When Ag substituting for Ni at the Σ3 (111)[1-10] symmetric tilt grain boundary in NiAl with the CsCl structure (Ni substitutional site, 2.6 Å off the boundary plane, 1 solute/0.57 nm²) is calculated with r2SCAN meta-GGA (remark: not checked against measurements), the E_seg vs. substitutional solute in bulk NiAl (E_seg < 0: segregation favored) is -0.13 eV.